First-principles data

We ran ωB97M-V//r2SCAN+rVV10 on the reaction Al(OH)2* + F* → Al vacancy + AlF(OH)2(g) at a top Al atom (originally bonded to 5 F) on 5-fold site of α-AlF₃(01-12) (surface unit cell of 1.92 nm²) (remark: not checked against measurements) and found that its etch product desorption energy is 6.12 eV.